DFT results

At the r2SCAN+rVV10 with HSE06 band edges level, a TiTc(100) contact to BaH2(100) (remark: this method failed a lab check: a barrier's change between two metals on one substrate) shows an n-type Schottky barrier height of 1.27 eV and a p-type Schottky barrier height of 2.61 eV.
At the dielectric-dependent PBE0 level, an amorphous La0.8Be0.2O1.02N0.25/1L WS2 stack (remark: a learned potential made the glass; this method failed its lab check) shows a computed electronic band gap of the insulating layer of 3.523 eV.
At the r2SCAN+rVV10 with HSE06 band edges level, an IrO2(100) contact to RbDyO2(0001) (remark: this method failed a lab check: a barrier's change between two metals on one substrate; 4f levels left out) shows an n-type Schottky barrier height of 4.30 eV and a p-type Schottky barrier height of 0.73 eV.
According to r2SCAN+rVV10, Rh(001) on delafossite-type CuAlO2(01−12) has an interfacial distance of 1.76 angstrom.
According to r²SCAN, an amorphous Mg0.5Ti0.5O1.29N0.14/SiGe3 stack (remark: a learned potential made the glass; this method failed its lab check) has a density of the dielectric of 3.349 g/cc and an electronic contribution to the insulator's dielectric constant of 4.166.
At the r2SCAN+rVV10 level, an ErAs(100)/ScAuSn(100) junction shows a minimum interfacial distance of 2.72 angstrom and an interface dipole (ID) of -0.04 eV.
According to HSE06 with spin–orbit coupling, InAs0.0625P0.9375/In0.5Ga0.5As on InP(001) has an electron barrier from InAs0.0625P0.9375 into In0.5Ga0.5As of -0.263 eV, a hole barrier from InAs0.0625P0.9375 into In0.5Ga0.5As of -0.394 eV, a computed bandgap of InAs0.0625P0.9375 of 1.309 eV and a computed bandgap of In0.5Ga0.5As of 0.652 eV.
At the a dielectric-dependent hybrid with spin–orbit coupling level, KNb0.25Ta0.75O3/Y0.5Bi0.5Al0.25Sc0.75O3 grown on Y0.5Bi0.5Al0.25Sc0.75O3(001) (remark: this method failed a lab check: barrier for electrons) shows an electron barrier from KNb0.25Ta0.75O3 into Y0.5Bi0.5Al0.25Sc0.75O3 of 1.702 eV.
According to r2SCAN+rVV10, I41/amd ScPO4(100) on P63/mmc CuScO2(10-10) has a separation work of 0.48 J/m², a minimum interfacial distance of 2.39 angstrom and an interface dipole (ID) of -0.55 eV.
At the r2SCAN+rVV10 level, a Mo2N(001)/FeGa3(001) junction shows a minimum interfacial distance of 2.04 angstrom and an interface dipole (ID) of -0.27 eV.
According to r2SCAN+rVV10 with HSE06 band edges, CuAu(101) on TeO2(100) (paratellurite structure) has an n-type Schottky barrier height of 1.95 eV.
At the r²SCAN level, In on AlN(0001) shows an interfacial energy of 1.65 J/m².
According to r2SCAN+rVV10, Fm-3m CoSi2(110) on Pn-3m SiC2N4(110) has a minimum interfacial distance of 1.90 angstrom and an interface dipole (ID) of 0.33 eV.
At the r2SCAN with HSE06 band edges level, W3Cd deposited on amorphous ZrO2 (remark: a learned potential made the glass; doubtful) shows a p-type Schottky barrier height of 3.971 eV.
At the r2SCAN+rVV10 level, a FeAl6(001)/Ag3Sn(001) junction shows a separation work of 1.99 J/m², a minimum interfacial distance of 2.49 angstrom and a work function difference (FeAl6 minus Ag3Sn) of 0.04 eV.
According to r2SCAN+rVV10 with HSE06 band edges, a Si(100)/GeS(001) junction has a hole barrier from Si into GeS of -0.03 eV and an electron barrier from GeS into Si of -0.60 eV.
At the r²SCAN level, Ag3Sn on Si(111) shows an interfacial energy of 0.64 J/m².
At the r2SCAN+rVV10 level, Fm-3m HfN(100) on Fm-3m LiBr(100) shows a minimum interfacial distance of 2.06 angstrom and an interface dipole (ID) of 0.54 eV.
According to HSE06 with spin–orbit coupling, Si0.875Sn0.125/Si0.46875Ge0.53125 on Si(110) has an electron barrier from Si0.875Sn0.125 into Si0.46875Ge0.53125 of 0.331 eV, a hole barrier from Si0.875Sn0.125 into Si0.46875Ge0.53125 of -0.037 eV, a computed bandgap of Si0.875Sn0.125 of 0.370 eV and a computed bandgap of Si0.46875Ge0.53125 of 0.663 eV.
At the r2SCAN+rVV10 with HSE06 band edges level, a K2Se3(100)/Ba2TiO4(10-1) junction shows a hole barrier from K2Se3 into Ba2TiO4 of 1.87 eV and an electron barrier from Ba2TiO4 into K2Se3 of -2.41 eV.
According to r2SCAN+rVV10, an As2Te3(001)/Ag2BaSnSe4(010) junction has a separation work of 0.24 J/m², a minimum interfacial distance of 3.17 angstrom and an interface dipole (ID) of -0.01 eV.
At the r2SCAN+rVV10 level, an YGe(010)/CsGeI3(11-20) junction (remark: this method failed a lab check: work of separation) shows a separation work of 0.99 J/m².
At the r2SCAN+rVV10 level, P63/mmc Hf(10-10) on P2/c ScTaO4(010) (remark: this method failed a lab check: work of separation) shows a separation work of 2.26 J/m².
At the r²SCAN level, an amorphous Ta0.9Sr0.1O2.35/Si stack (remark: a learned potential made the glass; this method failed its lab check) shows a density of the dielectric of 6.821 g/cc and an electronic contribution to the insulator's dielectric constant of 3.843.